DFT results

| compound | symmetry | theory | remark | total Fermi surface area, summed over both spins [Å⁻²] | mean Fermi velocity vF [×10⁵ m/s] | g(EF), electronic density of states per atom at the Fermi level [states/(eV atom)] |
|---|---|---|---|---|---|---|
| D1a Ni4W | - | r2SCAN+SOC | not checked against measurements | 24.3 | 2.59 | 0.901 |
| Ir3Li | No. 44 | TASK | not checked against measurements | 39.6 | 6.67 | 0.583 |